First-principles data

Sr2AlIrS5 (Cmcm) / r2SCAN meta-GGA / density: 4.73 g/cm³ / energy above competing phases: 184 meV/atom / cohesive energy: 4.67 eV/atom
CuHfSnO5 (Cmc21) / r2SCAN+rVV10 / density: 6.97 g/cm³ / energy above competing phases: 158 meV/atom / cohesive energy: 5.79 eV/atom
MgZnNiPtS<sub>4</sub> (Pm, no. 6) / r2SCAN+rVV10 / density: 5.52 g/cm³ / energy above competing phases: 65 meV/atom / cohesive energy: 4.21 eV/atom / states at Fermi level: 0.24 per eV per atom
Mg<sub>2</sub>CoSe<sub>3</sub> (Pmmn, no. 59) / r2SCAN+rVV10 / net magnetic moment: 0.00 μB per atom
LiTi2Fe2Rh4Ge3 (P-3m1) / DFT (PBEsol) / volume: 12.7 Å³ per atom
CaMgMo<sub>2</sub>N<sub>4</sub> (P6<sub>3</sub>/mmc, no. 194) / r2SCAN meta-GGA / net magnetic moment: 0.00 μB per atom
Mg<sub>3</sub>W<sub>5</sub>Ag<sub>2</sub> (P4/mmm, no. 123) / r2SCAN meta-GGA / volume: 17.0 Å³ per atom
K<sub>3</sub>LiMgTi<sub>4</sub>Te<sub>9</sub> (P3m1, no. 156), double counting: fixed, kelvin: 600 / PBEsol+DMFT at 600 K with a fixed double counting / magnetic ions' share of the states at the poorer edge of the gap by DMFT, taken as 0 if there is no gap or a wide band sets it: 0.00 %
ScFeSi (P-62m) / r2SCAN meta-GGA / density: 4.57 g/cm³ / energy above competing phases: 15 meV/atom / cohesive energy: 5.04 eV/atom / states at Fermi level: 0.36 per eV per atom
Ba<sub>4</sub>MgZnIr<sub>2</sub>O<sub>12</sub> (P2<sub>1</sub>/m, no. 11) / HSE06 hybrid DFT / computed band gap: 2.02 eV
Ca3Ga3As4 (C2/m) / r2SCAN meta-GGA / formation energy: -0.87 eV per atom
LaMgCo<sub>2</sub> (Pmma, no. 51) / r2SCAN meta-GGA (remark: the magnetic order is undecided) / largest atomic moment: 1.88 μB / magnetisation: 0.45 T / size of the spin polarisation at Fermi level: 17 % / lead of parallel spins over the best other order: 3 meV per magnetic atom